DFT results

Compound & Space group & Case & Theory & E_vac − E_CBM [eV] \\
\hline
Be3N2 & - & (10-10) film, about 7 Å thick & DFT-LDA & 1.6 \\
RhNaRb2F6(1 1 0) & Fm-3m, no. 225 & 6.0 Å film & r2SCAN meta-GGA & 2.9 \\
NbSe2Cl2 & P-1, no. 2 & isolated sheet, 1 layer & r2SCAN+D3(BJ) & 4.1 \\
InAl2P2As & P63mc & (10-10) surface, 3.5 Å film & MGGAC & 2.9 \\